Simulation summary

At the GGA-PBE level, a sheet of WMoO6 (+1.5% biaxial strain in its plane) shows a mean distance to the closest neighbouring atom of 1.815 angstrom, a separation of the outermost nuclei along the surface normal of 6.379 angstrom, a shortest bond length from Mo to its first coordination sphere of 1.672 angstrom and a d_max from Mo to its first coordination shell of 1.672 angstrom.
At the GGA-PBEsol level, Mg3PdCu8 intermetallic (space group #115) (+6.75% shear strain between [100] and [001]) shows a mean distance to the closest neighbouring atom of 2.504 angstrom, a shortest bond length from Cu to its first coordination sphere of 2.371 angstrom and a d_max from Cu to its first coordination shell of 2.971 angstrom.
At the GGA-PBE level, InGa2N3 (indium gallium nitride) (space group #8) (+2% biaxial strain in the (100) plane, other dimensions held) shows a mean distance to the closest neighbouring atom of 2.020 angstrom, a shortest bond length from Ga to its first coordination sphere of 1.966 angstrom and a d_max from Ga to its first coordination shell of 2.077 angstrom.
According to GGA-PBE, Mo2Ir intermetallic (space group #225) (on the lattice of Mo2Co) has a mean distance to the closest neighbouring atom of 2.483 angstrom and a mean distance between the iridium site and the 8 closest atoms of 2.483 angstrom.